First-principles data

When an O atom (neighbours Ga at 1.82 Å (which has 4 O), Ga at 1.86 Å (4 O), In at 2.23 Å (6 O)) in amorphous In-Ga mixed oxide with a molar In-to-Ga ratio of 1:5 (defect-free, melt-quenched sample 3, broadened by 1 eV, energy scale aligned to the experimental peak of ZnO) is calculated with r2SCAN with half a core hole (remark: such values missed their lab check; a learned potential made the glass), the onset of the O K-edge absorption (where the cross-section reaches 0.25 Mb) is 532.75 eV, the centroid of the O K-edge absorption (over 528 to 548 eV) is 538.97 eV, the peak energy of the O K-edge absorption (1st of 4 peaks) is 534.8 eV, the peak energy of the O K-edge absorption (2nd of 4 peaks) is 537.7 eV, the peak energy of the O K-edge absorption (3rd of 4 peaks) is 540.8 eV and the peak energy of the O K-edge absorption (4th of 4 peaks) is 546.1 eV.
We ran r2SCAN on HSE06 geometries on a substitutional titanium impurity at the hafnium site complexed with an oxygen vacancy in hafnon (HfSiO₄) (charge -1, spin 1/2, about Cs symmetry, nucleus: O with 1 Si at 1.61 Å, 1 Ti at 2.11 Å and 1 Hf at 2.20 Å, 2.11 Å from the atom with the most spin) (remark: in a test radical the isotropic part was over 25% off the all-electron value) and found that its isotropic ¹⁷O hyperfine coupling a is 2.49 MHz and its axial ¹⁷O hyperfine coupling b (A∥ = a + 2b) is -1.68 MHz.
When a substitutional phosphorus impurity at the nitrogen site complexed with a native gallium interstitial in GaN (total magnetic moment 0 μB for q = +3 and 1 μB for q = +2, metastable configuration at q = +2) is calculated with DFT-HSE06 (remark: one charge is never the lowest (negative U); such values missed their lab check), the emission width at 0 K (hole capture at charge +2) is 0.43 eV.
We ran harmonic transition-state theory on RPBE//rev-vdW-DF2 on the elementary step HfI* → Hf* + I* on Hf/N-terminated HfN(100) and found that its log10 of the forward rate constant in s⁻¹ (200 °C) is 7.2, its log10 of the forward rate constant in s⁻¹ (300 °C) is 8.1, its log10 of the forward rate constant in s⁻¹ (400 °C) is 8.7 and its log10 of the backward rate constant in s⁻¹ (300 °C, per site at unit coverages) is 11.7.
When one HF molecule in amorphous SiO2 of ordinary density, built by bond switching (at one cell's bottleneck, in a ring of 7 Si and 7 O atoms, centred 2.45 Å from the nearest atom of the undisturbed glass, closest contact H to O 1.62 Å) is calculated with r2SCAN+rVV10 (remark: the glass is a bond-switching model), the length of the hop over the barrier is 3.6 Å, the largest net move of an atom of the glass in the hop over the barrier is 0.3 Å, the barrier of that single hop from its shallower side (at coarser settings) is 0.19 eV and the barrier of that single hop from its deeper side (at coarser settings) is 0.31 eV.
When an N atom (in C11H24HfN3; bonded to 2 C and Hf; N-C 1.44 to 1.45 Å, N-Hf 2.01 Å) of reacted HfCp(NMe2)3 (turned into C11H24HfN3 (with H from the slab, on O)) on surface-hydroxylated anatase TiO₂(001) (4.7 OH_t/nm²) (adsorbed at a surface density of 0.78 × 10¹⁴ per cm²) is calculated with HSE06 ΔSCF on r2SCAN+rVV10 geometries (remark: not checked against measurements; the real surface's full reconstruction is left out; other products may be lower), the core-level N 1s binding-energy shift (relative to N bonded to 2 C and Hf in gaseous HfCp(NMe2)3, a mean over 3 such atoms) is -0.14 eV.
When a Zn atom (bonded to 4 O; 2.38 Å from the defect) at interstitial H (charge -1; as a hydroxyl; nearest metals Zn at 2.4 Å, Zn at 2.4 Å, Zn at 2.4 Å, Ga at 2.6 Å and In at 2.7 Å) in a-InGaZnO (In:Ga:Zn = 1:3:2) is calculated with DFT-r2SCAN (remark: such values missed their lab check; a learned potential made the glass; metals trap two of the electrons, and in HSE06 such forms are almost never as stable as charge +1; includes a lasting rearrangement of the glass), the quadrupole coupling C_Q of ⁶⁷Zn is -25.1 MHz and the field-gradient asymmetry η is 0.43.
We ran rev-vdW-DF2 on CH3 adsorbed on Mo(321) precovered with 6.3 Br per nm² (1.11 nm² cell) and found that its shortest bond from adsorbate C to surface Mo is 2.28 Å and its longest C-H bond length within the adsorbate is 1.11 Å.